First-principles data

When HfZn3Ga3 (R-3m) is calculated with HSE06 hybrid DFT, the lowest optical phonon at the zone centre (negative if imaginary) is 53.55 cm⁻¹.
When RhSn2 (Fm-3m) is calculated with vdW-DF3-opt2, the lowest optical phonon at the zone centre (negative if imaginary) is 139.6 cm⁻¹.
When SrPd2Pb2 (P4/nmm) is calculated with PET-MAD-S 1.6 (machine-learned potential), the lowest optical phonon at the zone centre (negative if imaginary) is -35.15 cm⁻¹.
When Nb10Si7 (P-31m) is calculated with PET-OMat-S (machine-learned potential), the lowest optical phonon at the zone centre (negative if imaginary) is 114.2 cm⁻¹.
When Ca3BiO6 (R-3) is calculated with SevenNet-l3i5 (machine-learned potential), the lowest optical phonon at the zone centre (negative if imaginary) is 131.9 cm⁻¹.
When Zr4CrN5 (R-3m) is calculated with MACE-MPA-0 (machine-learned potential), the lowest optical phonon at the zone centre (negative if imaginary) is 87.27 cm⁻¹.
When ScZrSnN (P-6m2) is calculated with MACE-MPA-0 (machine-learned potential), the lowest optical phonon at the zone centre (negative if imaginary) is 60.96 cm⁻¹.
We ran optB88-vdW on carbon diselenide (P4_2/mnm) (under 1.5 GPa pressure) and found that its lowest optical phonon at the zone centre (negative if imaginary) is 44.69 cm⁻¹.
When KSrSb (P6_3/mmc) is calculated with DFT-LDA, the lowest optical phonon at the zone centre (negative if imaginary) is 72.90 cm⁻¹.
We ran r2SCAN+D3(BJ) on tetragonal CHN (under 0.5 GPa pressure) and found that its lowest optical phonon at the zone centre (negative if imaginary) is 232.1 cm⁻¹.
We ran PET-OMAD-S (machine-learned potential) on Mg6TiO8 (Fm-3m) ([001] axis strained uniaxially by -1%) and found that its lowest optical phonon at the zone centre (negative if imaginary) is 192.9 cm⁻¹.
We ran PET-OMat-S (machine-learned potential) on FeCo15Ni4 (P4/mmm) and found that its lowest optical phonon at the zone centre (negative if imaginary) is 68.72 cm⁻¹.
When In2Ga4Te3S3 (Cm) is calculated with MACE-MPA-0+D3(BJ) (machine-learned potential), the lowest optical phonon at the zone centre (negative if imaginary) is 38.33 cm⁻¹.
We ran DFT (PBEsol) on uranium antimonide (P6_3/mmc) (initialized in the wurtzite phase) and found that its lowest optical phonon at the zone centre (negative if imaginary) is 28.16 cm⁻¹.
When C6H9InF3NO (P2_1/c) is calculated with rVV10, the lowest optical phonon at the zone centre (negative if imaginary) is -29.19 cm⁻¹.
When Fe5Pt4Co (P4/mmm) is calculated with PET-OMat-S (machine-learned potential), the lowest optical phonon at the zone centre (negative if imaginary) is 45.05 cm⁻¹.